Compound; Symmetry; Case; Method; Remark; Result
willemite-II trisilicon tetranitride; -; S_N, 1 of 16 replaced; DFT-PBE; doubtful; "net spin moment of the cell 0.481 μB; largest spin moment on one atom 0.017 μB"
ScInSi2O7; C2; N substituting for O (site 3 of 4), 1 in 21; optB88-vdW; -; "net spin moment of the cell 1 μB; largest spin moment on one atom 0.507 μB"
Sc₂InAlN₄; C2/m; Pb_Sc, 1 of 8 replaced; DFT-PBE; -; "net spin moment of the cell 0.926 μB; largest spin moment on one atom 0.192 μB"
SiGe5N8; Pm; Sb substituting for Ge (site 5 of 5), 1 in 10; DFT-r2SCAN; doubtful; "net spin moment of the cell 0.333 μB; largest spin moment on one atom 0.068 μB"
silicon dioxide; P6₃22; neutral V_Si, simulation box of 36 atoms; DFT-PBE; -; "net spin moment of the cell 4 μB; largest spin moment on one atom 0.719 μB"
BaSrPI; R3m; neutral Ba vacancy, 28-atom cell; DFT-PBE; -; "net spin moment of the cell 2 μB; largest spin moment on one atom 0.550 μB"
Ga₂AlN₃; Cm; C_N (site 4 of 6), 5.56% C doping; DFT-PBE; doubtful: the moment doesn't fit the electron count, so bands are partly filled on this k-mesh; "net spin moment of the cell 0.841 μB; largest spin moment on one atom 0.213 μB"
beta-BiI; C2/m; Sn substituting for Bi (5-fold site), 1 in 12; PBE+D3(BJ); doubtful; "net spin moment of the cell 0.496 μB; largest spin moment on one atom 0.093 μB"
MgZn5O6; P3m1; N substituting for O (site 5 of 6), 16.7% N; PBE0; doubtful; "net spin moment of the cell 0.280 μB; largest spin moment on one atom 0.210 μB"
GaSc₅N₆; P3̄m1; C_N (site 3 of 3), 16.7% C doping; DFT-HSE06; doubtful; "net spin moment of the cell 0.200 μB; largest spin moment on one atom 0.094 μB"
cadmium(II) telluride; P3m1; neutral Cd_Te, simulation box of 36 atoms; PBE0; doubtful; net spin moment of the cell 0.000 μB
Na₄AsBr; I4/mmm; Te_Br, 1 of 4 replaced; DFT-PBE; doubtful; "net spin moment of the cell 0.407 μB; largest spin moment on one atom 0.049 μB"
MgZnO₂; Cmmm; neutral V_Zn, simulation box of 32 atoms; DFT-PBE; -; "net spin moment of the cell 2 μB; largest spin moment on one atom 0.315 μB"
ScZnInO₄; R3m; Ga_Zn, 1 of 4 replaced; DFT-PBEsol; doubtful; "net spin moment of the cell 0.123 μB; largest spin moment on one atom 0.024 μB"
Mg2Zn5O7; R3m; Cu substituting for Zn (site 5 of 5), 1 in 15; DFT-PBE; -; "net spin moment of the cell 1 μB; largest spin moment on one atom 0.553 μB"
SnSiO4; P21; Bi substituting for Sn, 1 in 4; DFT-r2SCAN; -; "net spin moment of the cell 1 μB; largest spin moment on one atom 0.204 μB"
AgCoAl; I4mm; neutral Al vacancy, 27-atom cell; DFT-PBEsol; doubtful; net spin moment of the cell 3.251 μB
Al3BN4; Cmc21; neutral Cu interstitial, 32-atom cell; DFT-r2SCAN; -; "net spin moment of the cell 1 μB; largest spin moment on one atom 0.064 μB"
cubic rubidium hexabromostannate(IV); -; neutral Brᵢ, simulation box of 36 atoms; DFT-PBE; doubtful: the cell's symmetry or starting geometry may have kept it from a lower structure; "net spin moment of the cell 1 μB; largest spin moment on one atom 0.293 μB"
KFeCl4; P21/c; neutral Cl vacancy (site 2 of 4), 24-atom cell; DFT-PBEsol; -; "net spin moment of the cell 19 μB; largest spin moment on one atom 3.710 μB"
GeSiO₄; Cmmm; Fe_Ge, 1 of 4 replaced; revPBE; -; "net spin moment of the cell 2 μB; largest spin moment on one atom 1.637 μB"
LaYO3; P3m1; Ti substituting for Y, under -1.2% of biaxial strain in the (0001) plane, 16.7% Ti; DFT-PBE; -; "net spin moment of the cell 1.002 μB; largest spin moment on one atom 0.342 μB"
MgZn₃O₄; Pmm2; N_O (next to 2 Mg and 2 Zn), 25% N doping; DFT-PBEsol; doubtful: the moment doesn't fit the electron count, so bands are partly filled on this k-mesh; "net spin moment of the cell 0.648 μB; largest spin moment on one atom 0.291 μB"
Ge₄SSe₃; Pm; Al_Ge (site 1 of 4), 12.5% Al doping; DFT-HSE06; -; "net spin moment of the cell 1 μB; largest spin moment on one atom 0.178 μB"
InGaAl₂O₆; Cm; neutral V_Al (6-fold site), simulation box of 30 atoms; mBJ; -; "net spin moment of the cell 3 μB; largest spin moment on one atom 0.762 μB"
Ge₂SiN₄; R3m; neutral V_Si (4-fold site), simulation box of 28 atoms; HSEsol; doubtful; "net spin moment of the cell 0.500 μB; largest spin moment on one atom 0.495 μB"
Sc₂CSe; R3m; neutral V_C, simulation box of 28 atoms; DFT-PBE; -; "net spin moment of the cell 2 μB; largest spin moment on one atom 0.290 μB"
La₅YO₉; P3m1; Ba_La (site 4 of 5), 1 of 15 replaced; DFT-PBE; doubtful: the moment doesn't fit the electron count, so bands are partly filled on this k-mesh; "net spin moment of the cell 0.820 μB; largest spin moment on one atom 0.070 μB"
SnGeO4; P-3m1; neutral Sn vacancy, 24-atom cell; DFT (LDA); -; "net spin moment of the cell 4 μB; largest spin moment on one atom 0.631 μB"
AlGa₃N₄; P3m1; neutral V_N (site 3 of 4), simulation box of 32 atoms; PBEsol0; doubtful; "net spin moment of the cell 0.500 μB; largest spin moment on one atom 0.026 μB"
SnSiC₂; P3m1; neutral V_Sn (site 3 of 3), simulation box of 36 atoms; DFT-r2SCAN; doubtful: the moment doesn't fit the electron count, so bands are partly filled on this k-mesh; "net spin moment of the cell 2.249 μB; largest spin moment on one atom 0.403 μB"
BAl₃P₂As₂; P3m1; neutral Al_As (next to 1 Al and 3 B), simulation box of 32 atoms; PBEsol+D3(BJ); doubtful: the moment doesn't fit the electron count, so bands are partly filled on this k-mesh; "net spin moment of the cell 1.556 μB; largest spin moment on one atom 0.114 μB"